DFT results

| crystal | symmetry | case | functional | remark | result |
|---|---|---|---|---|---|
| BaSrCo4P8 | P4/mmm, #123 | - | SG4 | - | density of states within about 0.4 eV of the Fermi energy 0.567 states/eV per atom; energy relative to the composition-weighted average of BaCo2P4 and SrCo2P4 in their I4/mmm forms 3.715 meV/atom |
| Sn5Ge11 | P1, #1 | neutral missing Ge atom (VGe) (site 11 of 11), 48 atoms/cell | PBEsol | doubtful | density of states within about 0.4 eV of the Fermi energy 0.185 states/eV per atom |
| MgY3Zn4 | R-3m | neutral Y-on-Zn antisite (14-fold site), 32-atom cell, from the pure elements | LDA | doubtful: it includes the strain energy of another functional's geometry | formation energy E_f 1.32 eV |
| Hf2TaNbC4 | I4/mmm, #139 | neutral missing Hf atom (VHf), 32 atoms/cell | LAK | - | density of states within about 0.4 eV of the Fermi energy 0.237 states/eV per atom |
| NbNiAs | Pnma, #62 | - | HSE06 | - | calculated band-gap energy 0.00 eV |
| GaAl3P2Sb2 | Amm2, #38 | - | SCAN0 | - | calculated largest gap near EF 1.828 eV; calculated gap between the highest occupied and lowest unoccupied levels 1.828 eV |
| Zr3Co2In3 | P31m, #157 | neutral missing In atom (VIn), 24 atoms/cell | r2SCAN | - | average outward movement of the atoms coordinating the defect site -0.009 Å; displacement d_max of the most displaced host atom 0.095 Å |
| silver zinc phosphate (AgZnPO4) | I-4, #82 | (100) facet, thickness t = 7.7 Å | PBEsol | - | electron affinity χ 4.81 eV |
| MgZn5STe4Se | Pm, #6 | - | HSE06 | - | V/N 27.0 Å^3/atom |
| (010)-oriented Cs2Zn2STe2 surface | C2/m, #12 | thickness t = 11.0 Å | r2SCAN | - | electron affinity χ 2.14 eV |
| Hf2FePdSb2 | I-42d, #122 | - | PBEsol | - | V/N 19.4 Å^3/atom |
| TiTaO4 | P21/c | - | r²SCAN+D3(BJ) | - | density of states within about 0.4 eV of the Fermi energy 0.222 states/eV per atom; DOS spin polarization near EF 79.72 %; highest spin magnetic moment among all atomic sites 0.694 μ_B |